DFT results

Compound, Space group, System, Functional, Remark, Result
PbZrO4, P2/c, -, r2SCAN+rVV10, -, volume 13.0 Å³/atom
Cd5OS4, I-4m2, Na on Cd's site, "r2SCAN, against HSE06's band edges", -, "defect's donor level, below the conduction-band bottom 1.12 eV; defect's acceptor level, above the valence-band top 0.62 eV; defect's deepest level, from the nearer band edge 0.62 eV; peak of the defect's emission 0.67 eV; defect's classical barrier to capture 0.22 eV"
Sr2Zn5Ga3, P4mm, -, r2SCAN meta-GGA, -, volume 20.1 Å³/atom
Co13Ni2, P-1, (010) facet, r2SCAN meta-GGA, -, surface energy 2.63 J/m2
ordered AlSb0.5P0.5, I-42d, -, HSEsol, -, volume 24.1 Å³/atom
Pd4Se, P-421c, (112) surface, the study of adsorption in HSE06+D4 (starting from r2SCAN's structures), on one of two sides that nearly tie, adsorption energy of CH3 by HSE06+D4 0.65 eV; adsorption energy of C less that of CH3 by HSE06+D4 1.60 eV
CaNi3Al2, Cmmm, "(010) facet, sites: 2", the study of adsorption in the RPA (on RPBE's orbitals and structures), -, "energy of CO on one atom less that at its best other site, in the RPA 0.04 eV"
LiGdZn2Ge2, P-3m1, (0001) facet, r2SCAN meta-GGA, -, surface energy 0.64 J/m2